formula & space group & system & functional & remark & result & measured \\
\hline
FeCoGaSi & F-43m & neutral Ga-on-Fe antisite defect, 32-atom cell, chemical potentials of the pure elements & LDA & doubtful: it includes the strain energy of another functional's geometry & formation energy E_f 2.67 eV & - \\
NaBeP(11-20) & P-6m2 & 20.1 Å thick film & SCAN & - & valence band maximum below the vacuum level 4.15 eV & - \\
TaSiP & - & slab cut parallel to the (100) plane, roughly 8 angstroms thick, using the ordered phase's crystallographic axes, outermost tantalum atoms replaced by vanadium & r²SCAN & - & total magnetic moment per atom 0.16 μB/atom & - \\
MnCdAl₄O₈ & F-43m & - & LDA & - & formation energy from the elements -2.77 eV/atom & - \\
VPd₂NiGe₂(001) & P-4m2 & 19.9 Å thick film & HSE & - & calculated band gap 0.00 eV & - \\
SrAu₂ZnSn(100) & I-4m2 & 8.8 Å thick film & HISS & - & DOS within ~0.2 eV of EF 0.332 states/eV per atom & - \\
BaSb₂P & C2/m & - & r²SCAN & - & unit-cell parameter a 12.40 Å; lattice parameter b 8.613 Å; cell parameter along the c axis 5.350 Å & - \\
Ga₄Al₂N₃P₃ & P2 & neutral Al vacancy defect (site 2 of 2), 24-atom host supercell & SOGGA & doubtful & cell spin magnetic moment 0.045 μB; maximum site-projected spin moment 0.006 μB & - \\
BaO (baria) & P6₃/mmc & (10-10) slab, 3.9 Å thick film & GGA-PBEsol & - & valence band maximum below the vacuum level 3.05 eV & BaO (Fm-3m): ionisation energy = 5 eV (photoemission threshold) \\
V₃Co₇ & C2/m & - & PBEsol+SOC & - & DOS within ~0.2 eV of EF 0.980 states/eV per atom & - \\
In₃AlP₂As₂ & Cmm2 & - & LDA & - & conduction-band effective mass 0.04 mₑ & - \\
InCrS₃ & - & neutral Cr-on-In antisite defect in a sheet, 20-atom host supercell & WC & - & cell spin magnetic moment 15 μB; maximum site-projected spin moment 2.823 μB & - \\
CdZnSeTe & Pmn2₁ & In on the Zn site, 1/8 substitution & HSE & - & substitutional energy 1.32 eV & - \\
FrGaP & Immm & neutral Ga-on-P antisite defect, 30-atom host supercell & r2SCAN+SOC & - & DOS within ~0.4 eV of EF 0.224 states/eV per atom & - \\
YZn₂Ga₂(100) & P4/nmm & 8.1 Å thick film & r²SCAN & - & work function Φ 4.20 eV & - \\
CaLaAgSi₃ & Fmmm & Al on the Si site (site 1 of 2), 1/12 substitution & LDA & - & DOS within ~0.4 eV of EF 0.343 states/eV per atom & - \\
LiAlTe2 & I-42d & (110) surface, 6.7 Å film & HSE & - & calculated band gap 2.61 eV & - \\
WMo & R3 & neutral O interstitial, 32-atom host supercell & r²SCAN & - & greatest distance moved by any host atom 0.263 Å & - \\
hexagonal Ti₃Sn(10-11) & - & 3.4 Å thick film & HISS & doubtful: it includes the strain energy of another functional's geometry & surface energy γ 2.02 J/m² & - \\
CaYSeS & R3m & neutral Se vacancy defect, 28-atom cell, chemical potentials of the pure elements & r²SCAN & - & formation energy E_f 4.75 eV & - \\
ScNbCo₂Sb₂ & Pmn2₁ & - & optB88-vdW & - & calculated width of the largest electronic gap close to EF 0.823 eV; calculated HOMO-LUMO gap 0.823 eV & - \\
CdSn₃Te₄ & P4/mmm & - & MACE-MPA-0 (machine-learned potential) & - & elastic stiffness coefficient c44 12.81 GPa; ν_VRH 0.282; polycrystalline longitudinal sound velocity 3.172 km/s; transverse elastic wave velocity in the polycrystal 1.747 km/s; ΘD (elastic) 183.0 K & - \\
Sr₂SnSbP & Cm & - & HSE & - & formation energy from the elements -0.82 eV/atom & - \\
V₂Cr₂GaSe₈(110) & Imm2 & 10.1 Å thick film & HSE & - & total magnetic moment per atom 0.69 μB/atom & - \\
Sc₃Pd₁₂Sb & P4/mmm & - & r²SCAN & - & unit-cell parameter a 3.988 Å; cell parameter along the c axis 15.90 Å & - \\
PdAg & P-6m2 & (11-20) surface, 4.2 Å film & optB88-vdW & - & work function Φ 4.81 eV & - \\
Nb2WCo9 & R3m & neutral Co vacancy (site 3 of 3), 36-atom cell, from the pure elements & r2SCAN+rVV10 & doubtful: it includes the strain energy of another functional's geometry & formation energy E_f 1.95 eV & - \\
MnFe2Ni & R-3m & (11-20) surface, 3.6 Å film & r²SCAN & doubtful & work function Φ 3.83 eV & - \\
ZrInSn(001) & Cmcm & 10.4 Å thick film & v2-sregTM & doubtful & DOS within ~0.2 eV of EF 0.472 states/eV per atom & - \\
CdHgSeTe(110) & Pmc2₁ & 7.7 Å thick film & r²SCAN & - & calculated smallest direct gap 1.339 eV & - \\
Fr2PtTe2 & Immm & neutral Pt vacancy, 35-atom cell & HSE & doubtful & calculated width of the largest electronic gap close to EF 0.763 eV & - \\
IrPtGe₄(110) & I4₁/amd & 6.3 Å thick film & r2SCAN+rVV10+SOC & - & DOS within ~0.2 eV of EF 0.515 states/eV per atom & - \\